First-principles data

the gas-phase ligand exchange Ru(Me-amd)2(CO)2 + SiH2Cl2 → Ru(Me-amd)Cl(CO)2 + SiH2ClN(C(CH3)(NCH3))(CH3), Me-amd: N,N'-dimethylacetamidinate by ωB97M-V//ωB97X-D3(BJ) (ωB97X-V for some structures) (remark: not checked against measurements) → Gibbs energy of reaction at 300 °C and 1 bar 26.8 kJ/mol, Gibbs energy of reaction at 400 °C and 1 bar 23.1 kJ/mol